First-principles data

H impurity at the bcc-Mo Σ13(431)[$\bar{1}$11] STGB, most stable interstitial site, solute coverage of 1 atom per 1.01 nm² / DFT (r2SCAN) (remark: this method missed its lab check) / E$_{seg}$ relative to an interstitial site in bulk Mo (negative if bound): -0.78 eV